Simulation summary

the reactant complex of the gas-phase reaction RuCp2 + Si(OH)4 → Ru(OSi(OH)3)Cp + CpH, singlet; second reactant: a molecular model of a silanol, in a model with no Si-H; surface modeled: silica / ωB97X-D3(BJ) / entropy change from the isolated reactants at 298 K and 1 bar: -145.1 J/(mol K) / Σq_Hirshfeld (atoms of reactant 1): 0.04 e
reactant complex of the gas-phase reaction HfCpCl3 + C6H5OH → Hf(OC6H5)Cl3 + CpH, singlet; second reactant: a molecular model of a phenolic hydroxyl; surface modeled: an oxidised carbon mask, or a resist / ωB97X-D3(BJ) / entropy change from the isolated reactants at 298 K and 1 bar: -190.6 J/(mol K) / Σq_Hirshfeld (atoms of reactant 1): -0.17 e
post-reactive complex for AlH(CH3)2 + Zn(C2H5)2 → AlH(C2H5)(CH3) + Zn(C2H5)(CH3) (ligand exchange, gas phase), singlet state / ωB97X-D3(BJ) / entropy change from the isolated reactants at 298 K and 1 bar: -180.0 J/(mol K) / r(Al–Zn) for the extra bond linking the two reactants: 2.52 Å / Al-Zn MBO (additional reactant–reactant bond): 0.20 / r(H–Zn) for the extra bond linking the two reactants: 1.68 Å / H-Zn MBO (additional reactant–reactant bond): 0.61 / Σq_Hirshfeld (atoms of reactant 1): -0.04 e
the product complex of the gas-phase ligand exchange RhF6 + AlCl3 → RhClF5 + AlCl2F, quartet / ωB97X-D3(BJ) / entropy change from the isolated reactants at 298 K and 1 bar: -137.3 J/(mol K) / r(F–Al) for the extra bond linking the two reactants: 1.77 Å / F-Al MBO (additional reactant–reactant bond): 0.67 / Σq_Hirshfeld (atoms of reactant 1): -0.37 e / net unpaired spin population on the atoms from the first reactant: 1.98